Computed values

AlHCl on Al-terminated gamma-TiAl(110) by rev-vdW-DF2 (remark: this method missed its lab check; some starts fell apart, so it may be short-lived) → formation energy using bulk aluminum and the gas-phase HCl molecule as references -1.99 eV
gaseous RuMeF2, name: difluoro(methyl)ruthenium by B2GP-PLYP-D3(BJ)//ωB97X-D3(BJ) (remark: not checked against measurements) → vertical ionization energy 9.77 eV, electron affinity (vertical) 1.78 eV, adiabatic EA 1.88 eV, vertical detachment energy (VDE) of the anion 2.00 eV
amorphous In-Ga-Zn oxide (In:Ga:Zn = 4:1:1), Ga atom (bonded to 4 O; 2.07 Å from the defect) at an O vacancy (charge +2; the missing O was bonded to 3 In and 1 Ga; nearest metals Ga at 2.1 Å, In at 2.5 Å, In at 2.5 Å, In at 2.6 Å and Zn at 2.8 Å) by r2SCAN (remark: not checked against measurements; a learned potential made the glass; without the cell's charged background, about 0.2 eV higher per unit of positive charge; with the core hole its sign may differ) → initial-state gallium 1s core-electron binding energy minus its mean value in the film without defects 0.23 eV, defect-induced initial-state shift in the Ga 1s binding energy of the same atom 0.24 eV
gas-phase dissociation TaO(OMe) → TaO + OCH3 by B2GP-PLYP-D3(BJ)//ωB97X-D3(BJ) (remark: not checked against measurements) → ΔE_diss(0 K) 4.62 eV
the reaction TiCl4* + H* → TiCl3* + HCl* on Si-terminated C54-TiSi2(111) by rev-vdW-DF2 (remark: this method missed its lab check) → activation barrier with respect to the separately adsorbed reactants 1.26 eV
the aqueous cleavage of the Ti-O bond of TiF3-OTi(OH)3 (a cluster model of TiO2) by HCl, 3 further explicit waters, etchant at 1 mol/L, its parts already together, a path on which the metal first binds the new group by r2SCAN-D4/SMD//B3LYP-D4 (remark: this method missed its lab check; the metal has fewer neighbors than in many solids, so may react far more easily than its film; the metal may hold too few waters; ωB97M-V's barriers on metals are below measured ones; forms with a further bridge, which can be much lower, were left out) → Gibbs free energy barrier at 25 °C (largest rise from the reactants or any preceding minimum) 53.2 kJ mol⁻¹, log10(k_Eyring/s⁻¹) per bond at 25 °C with 1 mol/L pre-associated etchant 3.5
initially bare monoclinic HfO2(-111), then modified (O replaced by 2 F: 0.8 per nm²), recoil ejection of HfF from the surface, kick along the outward normal to the group HfF as a whole with ligands that it shared with its neighbours, which has 5 Hf-O, 1 Hf-F and 1 F-Hf bonds to the surface and whose Hf lies 1.23 Å below the highest atom, 1.31 nm² cell at 0 K, one trajectory after a recoil of 19.28 eV by r2SCAN molecular dynamics (remark: may be off, as the trajectory didn't conserve energy well) → out-of-plane translational kinetic energy of the HfF group at time 13.57 fs 16.95 eV, out-of-plane translational kinetic energy of the HfF group at time 24.88 fs 13.95 eV, out-of-plane translational kinetic energy of the HfF group at time 39.9 fs 10.35 eV, out-of-plane translational kinetic energy of the HfF group at time 56.87 fs 6.98 eV, out-of-plane translational kinetic energy of the HfF group at time 79.72 fs 3.56 eV, out-of-plane translational kinetic energy of the HfF group at time 109.13 fs 2.34 eV
the aqueous cleavage of the Si-O bond of Si(OH)3-OH by OH⁻, 3 further explicit waters, etchant at 1 mol/L, associative path by ωB97M-V/C-PCM//B3LYP-D4 (remark: this method missed its lab check) → G(reactant complex) − G(separated reactants) at 25 °C -12.2 kJ mol⁻¹, G(TS1) − G(separated reactants) for Si–O formation at 25 °C 36.1 kJ mol⁻¹, free energy of the adduct intermediate relative to the isolated reactants at 25 °C 10.8 kJ mol⁻¹, G(TS2) − G(separated reactants) for the Si–O bond-breaking step at 25 °C 33.7 kJ mol⁻¹, ΔG_PC relative to isolated reactants (T = 25 °C) -15.5 kJ mol⁻¹
4H-silicon carbide, substitutional tin impurity at the carbon site, 4H phase, neutral defects on hexagonal C sites, average over crystal directions by PBEsol (partly with r2SCAN force constants) + T-matrix and Boltzmann transport (remark: the same calculation in r2SCAN missed its lab check; rough, as it's largely extrapolated to long waves; from a small supercell, whose images affect the defect strongly) → lattice thermal conductivity at 300 K for a defect concentration of 1 × 10²¹ cm⁻³ 43.7 W/m·K
Σ5 (430)/(100)[001] asymmetric tilt grain boundary in bcc Mo by r2SCAN + Landauer transport (remark: this method missed its lab check; may not be converged) → ASR (area-specific resistance) 0.943 fΩ m², mean electron reflection probability for incidence from the (430) grain 52.1 %, mean electron reflection probability for incidence from the (100) grain 54.3 %, Landauer conductance per unit area 0.5644 ×10¹⁵ S/m²
quartz (silica) [No. 154], substitutional gold impurity at the silicon site, spin-polarized, total moment 1 μB at charge state 0 and 0 μB at charge state -1 by HISS (remark: this method missed its lab check) → charge-state transition level (0/−1) referenced to the VBM 2.61 eV, charge-state transition level (0/−1) under the CBM 6.36 eV
substrate-free ZrO2 film 5 cation layers thick, cut parallel to the (-111) plane of the monoclinic P21/c crystal, 1×2 surface cell, no adsorbates by r2SCAN+rVV10 (remark: not checked against measurements) → avg. bond length (cation layer no. 1 from the surface, top/bottom avg.) 2.122 Å, avg. bond length (cation layer no. 2 from the surface, top/bottom avg.) 2.143 Å, avg. bond length (cation layer no. 3 from the surface, top/bottom avg.) 2.142 Å